Computed values

vdW-DF-cx run on tetradymite (Bi2Te2S) (No. 166) finished: magnetization M = 0.00 μB/atom
r2SCANh run on Mg32C15P (No. 229) finished: magnetization M = 0.00 μB/atom
DFT (LDA) run on Ta5Al3C (No. 193) finished: magnetization M = 0.00 μB/atom
r2SCAN+rVV10 run on Ba2AsS3I (No. 62) finished: magnetization M = 0.00 μB/atom
DFT-HSE06 run on CuZn2GaS4 (Cm) finished: magnetization M = 0.00 μB/atom
r2SCAN+rVV10 run on delta-WO3 finished: magnetization M = 0.00 μB/atom
DFT-r2SCAN run on K2MgZnF6 (No. 225) finished: magnetization M = 0.00 μB/atom
DFT-r2SCAN run on Ti16ReC8As7 (No. 187) finished: magnetization M = 0.00 μB/atom
optB86b-vdW run on SnSb4Te7 (No. 164) finished: magnetization M = 0.00 μB/atom
DFT-r2SCAN run on Sr3AlO (P4/mmm) finished: magnetization M = 0.00 μB/atom
DFT-r2SCAN run on BaSeO4 (Pnma) finished: magnetization M = 0.00 μB/atom
DFT-r2SCAN run on Fe4Ir (No. 87) finished: magnetization M = 2.40 μB/atom
r2SCAN+rVV10 run on CaPtCu (No. 62) finished: magnetization M = 0.00 μB/atom
DFT-r2SCAN run on Hf3ZnN (No. 63) finished: magnetization M = 0.00 μB/atom
DFT-r2SCAN run on KInMo6S6 (No. 174) finished: magnetization M = 0.00 μB/atom
DFT-r2SCAN run on GaAsO4 (No. 20) finished: magnetization M = 0.00 μB/atom